formula  space group  theory  electron effective mass m* [m_0]
IrSiTe  P21/c  TASK  1.20
InNbO4  C2  PBEsol  2.36
In2S2Se  R-3m  r2SCAN+D4  0.25
BaAlSnH  P3m1  PBEsol  0.40